First-principles data

| crystal | theory | remark | result |
|---|---|---|---|
| Al0.9375Ga0.0625As0.1875Sb0.8125/InAs, coherently strained to (001)-oriented InAs0.875Sb0.125 | HSE06 + spin-orbit coupling | - | CBM of the second layer relative to the first layer -1.27 eV; VBM of the first layer relative to the second layer 0.110 eV; calculated band gap of the first layer 1.38 eV; calculated band gap of the second layer 0.215 eV |
| In0.625Al0.1875Ga0.1875As/In0.4375Al0.125Ga0.4375As on InP(001) | HSE06 + spin-orbit coupling | - | CBM of the second layer relative to the first layer 0.0333 eV; VBM of the first layer relative to the second layer -0.0520 eV; calculated band gap of the first layer 0.856 eV; calculated band gap of the second layer 0.837 eV |
| InP/MgS0.5Se0.1875Te0.3125, coherently strained to (110)-oriented InP | HSE06 + spin-orbit coupling | this method failed a lab check: barrier for electrons | CBM of the second layer relative to the first layer 0.855 eV |
| AlAs0.5625P0.4375/Al0.375Ga0.625As, coherently strained to (110)-oriented GaAs | HSE06 + spin-orbit coupling | - | CBM of the second layer relative to the first layer 0.341 eV; VBM of the first layer relative to the second layer -0.519 eV; calculated band gap of the first layer 1.99 eV; calculated band gap of the second layer 1.81 eV |
| Ge0.875Sn0.125/Si0.5Ge0.40625Sn0.09375 on Ge0.90625Sn0.09375(001) | HSE06 + spin-orbit coupling | - | CBM of the second layer relative to the first layer -0.0571 eV; VBM of the first layer relative to the second layer 0.331 eV; calculated band gap of the first layer 0.282 eV; calculated band gap of the second layer 0.556 eV |
| Al0.8125Ga0.1875As/AlAs0.1875P0.8125, coherently strained to (001)-oriented GaAs | HSE06 + spin-orbit coupling | - | CBM of the second layer relative to the first layer -0.489 eV; VBM of the first layer relative to the second layer 0.376 eV; calculated band gap of the first layer 1.97 eV; calculated band gap of the second layer 1.85 eV |
| In0.1875Ga0.8125As0.375Sb0.625/Al0.25Ga0.75Sb, coherently strained to (001)-oriented GaSb | HSE06 + spin-orbit coupling | - | CBM of the second layer relative to the first layer 0.605 eV; VBM of the first layer relative to the second layer 0.00218 eV; calculated band gap of the first layer 0.272 eV; calculated band gap of the second layer 0.880 eV |
| AlAs0.9375P0.0625/Al0.875Ga0.125As0.125P0.875, coherently strained to (001)-oriented GaAs | HSE06 + spin-orbit coupling | - | CBM of the second layer relative to the first layer -0.318 eV; VBM of the first layer relative to the second layer 0.194 eV; calculated band gap of the first layer 1.99 eV; calculated band gap of the second layer 1.86 eV |
| In0.3125Ga0.6875P0.1875Sb0.8125/InP0.4375Sb0.5625, coherently strained to (001)-oriented GaSb | HSE06 + spin-orbit coupling | - | CBM of the second layer relative to the first layer -0.176 eV; VBM of the first layer relative to the second layer 0.119 eV; calculated band gap of the first layer 0.433 eV; calculated band gap of the second layer 0.376 eV |
| GaN/In0.125Ga0.875N on In0.25Ga0.75N(0001) | HSE06 + spin-orbit coupling | - | CBM of the second layer relative to the first layer -0.253 eV; calculated band gap of the first layer 2.83 eV; calculated band gap of the second layer 2.59 eV |
| In0.5Ga0.5As/In0.6875Al0.3125As0.1875P0.8125 on InP(001) | HSE06 + spin-orbit coupling | - | CBM of the second layer relative to the first layer 0.623 eV; VBM of the first layer relative to the second layer 0.423 eV; calculated band gap of the first layer 0.652 eV; calculated band gap of the second layer 1.70 eV |
| In0.375Ga0.625As0.5Sb0.5/AlSb on GaSb(001) | HSE06 + spin-orbit coupling | - | CBM of the second layer relative to the first layer 0.983 eV; VBM of the first layer relative to the second layer 0.220 eV; calculated band gap of the first layer 0.253 eV; calculated band gap of the second layer 1.46 eV |
| Zn0.5Cd0.5Se/Hg0.125Zn0.5625Cd0.1875Mg0.125Se, coherently strained to (001)-oriented InP | HSE06 + spin-orbit coupling | - | CBM of the second layer relative to the first layer -0.0116 eV; VBM of the first layer relative to the second layer -0.0385 eV; calculated band gap of the first layer 1.75 eV; calculated band gap of the second layer 1.70 eV |
| GaSb/Hg0.5Cd0.5Se, coherently strained to (110)-oriented GaSb | HSE06 + spin-orbit coupling | this method failed a lab check: barrier for electrons | CBM of the second layer relative to the first layer -1.08 eV |
| AlAs0.6875P0.3125/Al0.4375Ga0.5625As, coherently strained to (001)-oriented GaAs | HSE06 + spin-orbit coupling | - | CBM of the second layer relative to the first layer 0.426 eV; VBM of the first layer relative to the second layer -0.440 eV; calculated band gap of the first layer 1.93 eV; calculated band gap of the second layer 1.92 eV |
| GaAs/In0.625Al0.0625Ga0.3125As0.625P0.375, coherently strained to (001)-oriented In0.625Al0.0625Ga0.3125As0.625P0.375 | HSE06 + spin-orbit coupling | - | CBM of the second layer relative to the first layer -0.0781 eV; VBM of the first layer relative to the second layer 0.307 eV; calculated band gap of the first layer 0.790 eV; calculated band gap of the second layer 1.02 eV |